Y3CuZn2 (space group P4/mmm), (101) surface, 13.2 Å film; SG4; average DOS within approximately ±0.2 eV of the Fermi level 0.948 states/eV per atom
Hf2Pt3Pd, (110)-cut slab, thickness ≈ 7 Å, Au substituted for the outermost Pd; LDA (remark: doubtful); average DOS within approximately ±0.2 eV of the Fermi level 0.492 states/eV per atom
ScPd7Ge2 (space group I4/mmm), (100) surface plane, slab thickness = 4.0 Å; r²SCAN (remark: doubtful); average DOS within approximately ±0.2 eV of the Fermi level 0.411 states/eV per atom
ErV2Ga4 (space group I4/mmm); PBEsol; average DOS within approximately ±0.2 eV of the Fermi level 1.545 states/eV per atom; spin polarization ratio near the Fermi energy -64.16 %; largest atomic spin magnetic moment 2.580 μB
BaYCo4P4 (space group P4/mmm), (101) surface, 14.1 Å film; HSE06; average DOS within approximately ±0.2 eV of the Fermi level 0.260 states/eV per atom
Ta3Ru4Al (space group R-3m), (11-20) surface plane, slab thickness = 8.7 Å; r²SCAN; average DOS within approximately ±0.2 eV of the Fermi level 0.489 states/eV per atom
ThZn4 (space group I4/mmm), (100) surface plane, slab thickness = 8.4 Å; HSEsol; average DOS within approximately ±0.2 eV of the Fermi level 0.659 states/eV per atom
SrPdRuGe2 (space group I-4m2), (100) surface plane, slab thickness = 8.4 Å; HSE06; average DOS within approximately ±0.2 eV of the Fermi level 0.278 states/eV per atom
Pd8Cu2In (space group C2/m), (100) surface plane, slab thickness = 6.6 Å; r²SCAN; average DOS within approximately ±0.2 eV of the Fermi level 0.841 states/eV per atom
TiMnRhGe, (110)-cut slab, thickness ≈ 13 Å, Si substituted for the outermost Ge; r²SCAN (remark: doubtful); average DOS within approximately ±0.2 eV of the Fermi level 0.290 states/eV per atom; spin polarization ratio near the Fermi energy -17.63 %; largest atomic spin magnetic moment 3.437 μB
MgAgCu2 (space group I4/mmm), (100) surface plane, slab thickness = 3.8 Å; HSE06; average DOS within approximately ±0.2 eV of the Fermi level 0.345 states/eV per atom
ScIn2Se4 (space group R-3m), nanosheet, 2-layer stack; rev-vdW-DF2; average DOS within approximately ±0.2 eV of the Fermi level 0.564 states/eV per atom
TaMoSi (space group Ima2); r2SCAN+SOC; average DOS within approximately ±0.2 eV of the Fermi level 0.682 states/eV per atom
La2AsTe (space group P4/mmm); r²SCAN; average DOS within approximately ±0.2 eV of the Fermi level 0.397 states/eV per atom; Fermi velocity averaged over the Fermi surface 6.644 10⁵ m/s
TbCuGe (space group P63mc); HSE06; average DOS within approximately ±0.2 eV of the Fermi level 0.104 states/eV per atom; spin polarization ratio near the Fermi energy 54.22 %; largest atomic spin magnetic moment 5.941 μB
Sr2NiCu (space group P63/mmc); r2SCAN+rVV10; average DOS within approximately ±0.2 eV of the Fermi level 0.750 states/eV per atom
Ca2Pt2Pd2P3 (space group I-4m2); HSE06; average DOS within approximately ±0.2 eV of the Fermi level 0.246 states/eV per atom
CaAu2In (space group P63/mmc), (10-10) surface, 4.1 Å film; r²SCAN; average DOS within approximately ±0.2 eV of the Fermi level 0.356 states/eV per atom
Tl2CrF6 (space group P-3m1); r2SCAN+rVV10; average DOS within approximately ±0.2 eV of the Fermi level 0.518 states/eV per atom; spin polarization ratio near the Fermi energy 100 %; largest atomic spin magnetic moment 1.870 μB
Ni6Zn2Ge, (10-10)-cut slab, thickness t ≈ 12 Å (ordered-cell indices); vdW-DF3-opt1; average DOS within approximately ±0.2 eV of the Fermi level 0.831 states/eV per atom
CaSc4Pd5, (110)-cut slab, thickness: approx. 9 Å, indexing: ordered cell, substitution: La for outermost Ca; optB88-vdW; average DOS within approximately ±0.2 eV of the Fermi level 0.659 states/eV per atom
V4N2PAs (space group P-6m2), (11-20) surface plane, slab thickness = 6.0 Å; HSE06; average DOS within approximately ±0.2 eV of the Fermi level 0.407 states/eV per atom
Ta4WC5, (100)-cut slab, film thickness ~14 Å, {211}-oriented with respect to the parent cubic axes; PBEsol; average DOS within approximately ±0.2 eV of the Fermi level 0.440 states/eV per atom
Hf2CoN2 (space group I4/mmm), (001) surface, 17.4 Å film; PBEsol; average DOS within approximately ±0.2 eV of the Fermi level 0.388 states/eV per atom